## a-SiO2 with 4.1 OH/nm², reaction O-H* + O-V(NMe2)3* → (O)2V(NMe2)2* + HNMe2 (later ligand exchange; following O-H* + V(NMe2)4 → O-V(NMe2)3* + HNMe2; the grafted V is bonded to one O of the surface), 1.45 nm² surface cell
transition-state theory on r²SCAN+rVV10 results
remark: this method missed its lab check on barriers; a higher saddle may lie on the way; one patch of a glass that a learned potential made; the products lie above the transition state
log10 of the rate constant of crossing the barrier in s⁻¹ (100 °C): 6.6
log10 of the rate constant of crossing the barrier in s⁻¹ (200 °C): 7.8
log10 of the rate constant of crossing the barrier in s⁻¹ (300 °C): 8.6
log10 of the rate constant of crossing the barrier in s⁻¹ (400 °C): 9.1

## (0001) face of beta-Si3N4 carrying 6.0 NH2 and 6.0 NH groups per square nanometer, etch step (*N)2GeF2 + HF(g) + H2O(g) → (*N)GeF3···*NH + H2O(g) (HF adding across the Ge-N back bond, with H2O as the proton's relay; once the site has reacted with 1 HF; Ge in place of the reacting Si atom; the site also has a dative bond to *NH2), 1.50 nm² surface cell
transition-state theory on rev-vdW-DF2//r²SCAN+rVV10 results
remark: r2SCAN+rVV10 missed its lab check on barriers; a higher saddle may lie on the way
log10 of the rate constant of crossing the barrier in s⁻¹ (from the adsorbed state, 25 °C): -2.5
log10 of the rate constant of crossing the barrier in s⁻¹ (from the adsorbed state, 250 °C): 4.0
log10 of the rate constant of crossing the barrier in s⁻¹ (from the adsorbed state, 600 °C): 7.5